DFT results

- trigonal Sr<sub>2</sub>GeO<sub>4</sub> (space group P-3m1, trigonal): AFQMC on cohesion (with the RPA's size correction) E<sub>coh</sub> (AFQMC) 5.278 eV/atom, correlation fraction of the cohesive energy (E<sub>coh</sub>^corr/E<sub>coh</sub>) 36 %